First-principles data

formula & space group & method & result \\
\hline
Cl$_6$In$_2$LaNa & R3, #146 & r2SCAN+rVV10 & mean net atomic charge of Na from Bader analysis 0.89 e; mean net atomic charge of La from Bader analysis 2.11 e; mean net atomic charge of In from Bader analysis 0.81 e; mean net atomic charge of Cl from Bader analysis -0.77 e \\
Ce$_2$Tc$_3$Cu & C2/m & r2SCAN & mean net atomic charge of Ce from Bader analysis 1.12 e; mean net atomic charge of Tc from Bader analysis -0.57 e; mean net atomic charge of Cu from Bader analysis -0.53 e \\
Y$_4$SiAs$_2$S & P2/m & r2SCAN & mean net atomic charge of Y from Bader analysis 1.79 e; mean net atomic charge of Si from Bader analysis -1.98 e; mean net atomic charge of As from Bader analysis -1.83 e; mean net atomic charge of S from Bader analysis -1.53 e \\
Na$_3$CrV$_2$Te$_6$ & C2/m & r2SCAN+rVV10 & mean net atomic charge of Na from Bader analysis 0.84 e; mean net atomic charge of Cr from Bader analysis 1.03 e; mean net atomic charge of V from Bader analysis 1.18 e; mean net atomic charge of Te from Bader analysis -0.98 e \\
Ca$_3$Ga$_8$Al$_3$ & Immm & r2SCAN & mean net atomic charge of Ca from Bader analysis 1.33 e; mean net atomic charge of Ga from Bader analysis -0.67 e; mean net atomic charge of Al from Bader analysis 0.45 e \\
BaIrSn & P2$_1$/c & r2SCAN & mean net atomic charge of Ba from Bader analysis 1.28 e; mean net atomic charge of Ir from Bader analysis -1.30 e; mean net atomic charge of Sn from Bader analysis 0.02 e \\
IrCuIn$_4$ & P4/mmm & r2SCAN & mean net atomic charge of Ir from Bader analysis -1.33 e; mean net atomic charge of Cu from Bader analysis -0.52 e; mean net atomic charge of In from Bader analysis 0.46 e \\
Rb$_4$La$_3$AcSe$_8$ & R$\bar{3}$m & r2SCAN+rVV10 & mean net atomic charge of Rb from Bader analysis 0.79 e; mean net atomic charge of La from Bader analysis 1.86 e; mean net atomic charge of Ac from Bader analysis 2.00 e; mean net atomic charge of Se from Bader analysis -1.34 e \\
BaCuSn$_2$Se$_4$ & Cmcm & r2SCAN+rVV10 & mean net atomic charge of Ba from Bader analysis 1.44 e; mean net atomic charge of Cu from Bader analysis 0.37 e; mean net atomic charge of Sn from Bader analysis 1.04 e; mean net atomic charge of Se from Bader analysis -0.97 e \\
FrRaNbS$_4$ & P2$_1$/m & r2SCAN+rVV10 & mean net atomic charge of Fr from Bader analysis 0.85 e; mean net atomic charge of Ra from Bader analysis 1.54 e; mean net atomic charge of Nb from Bader analysis 1.89 e; mean net atomic charge of S from Bader analysis -1.07 e \\
Sc2HfZr3N6 & C2/m & r2SCAN & mean net atomic charge of Sc from Bader analysis 1.78 e; mean net atomic charge of Hf from Bader analysis 2.17 e; mean net atomic charge of Zr from Bader analysis 2.01 e; mean net atomic charge of N from Bader analysis -1.96 e \\
NaAtO$_3$ & Pnma & r2SCAN & mean net atomic charge of Na from Bader analysis 0.88 e; mean net atomic charge of At from Bader analysis 2.65 e; mean net atomic charge of O from Bader analysis -1.18 e \\
AgCu$_3$Se$_2$ & C2/m & r2SCAN & mean net atomic charge of Ag from Bader analysis 0.35 e; mean net atomic charge of Cu from Bader analysis 0.29 e; mean net atomic charge of Se from Bader analysis -0.61 e \\
LaY3Al8 & R3m & r2SCAN & mean net atomic charge of La from Bader analysis 1.02 e; mean net atomic charge of Y from Bader analysis 1.40 e; mean net atomic charge of Al from Bader analysis -0.65 e \\
C$_{11}$H$_{19}$Cl$_2$FeN$_2$PS & P$\bar{1}$ & r2SCAN+rVV10 & mean net atomic charge of N from Bader analysis -1.49 e; mean net atomic charge of H from Bader analysis 0.07 e; mean net atomic charge of Fe from Bader analysis 1.24 e; mean net atomic charge of C from Bader analysis 0.02 e; mean net atomic charge of P from Bader analysis 2.53 e; mean net atomic charge of S from Bader analysis -0.90 e \\
TbOs$_2$Si$_2$ & I4/mmm & r2SCAN & mean net atomic charge of Tb from Bader analysis 1.70 e; mean net atomic charge of Os from Bader analysis -1.53 e; mean net atomic charge of Si from Bader analysis 0.68 e \\
Mg3ZnIn12 & P4/mmm & r2SCAN & mean net atomic charge of Mg from Bader analysis 1.44 e; mean net atomic charge of Zn from Bader analysis -0.06 e; mean net atomic charge of In from Bader analysis -0.35 e \\
CsKFe2I8 & C2/m & r2SCAN+U+rVV10 & mean net atomic charge of Cs from Bader analysis 0.84 e; mean net atomic charge of K from Bader analysis 0.89 e; mean net atomic charge of Fe from Bader analysis 1.15 e; mean net atomic charge of I from Bader analysis -0.50 e \\
SrMgRu$_2$Ge$_2$ & P4mm & r2SCAN & mean net atomic charge of Sr from Bader analysis 1.33 e; mean net atomic charge of Mg from Bader analysis 1.46 e; mean net atomic charge of Ru from Bader analysis -0.80 e; mean net atomic charge of Ge from Bader analysis -0.60 e \\
Y3PdSn2 & Pnma & r2SCAN & mean net atomic charge of Y from Bader analysis 1.59 e; mean net atomic charge of Pd from Bader analysis -1.43 e; mean net atomic charge of Sn from Bader analysis -1.67 e \\
Sr$_4$Ti$_4$O$_{11}$ & Amm2 & r2SCAN+U & mean net atomic charge of Sr from Bader analysis 1.61 e; mean net atomic charge of Ti from Bader analysis 2.15 e; mean net atomic charge of O from Bader analysis -1.36 e \\
SrIrGa & P-6m2 & r2SCAN & mean net atomic charge of Sr from Bader analysis 1.40 e; mean net atomic charge of Ir from Bader analysis -1.51 e; mean net atomic charge of Ga from Bader analysis 0.12 e \\
ZrPdGa$_2$ & Cmcm & r2SCAN & mean net atomic charge of Zr from Bader analysis 1.54 e; mean net atomic charge of Pd from Bader analysis -1.14 e; mean net atomic charge of Ga from Bader analysis -0.20 e \\
Li$_6$Be$_3$(BO$_3$)$_4$ & P$\bar{1}$ & r2SCAN & mean net atomic charge of Li from Bader analysis 0.90 e; mean net atomic charge of Be from Bader analysis 1.76 e; mean net atomic charge of B from Bader analysis 2.42 e; mean net atomic charge of O from Bader analysis -1.70 e \\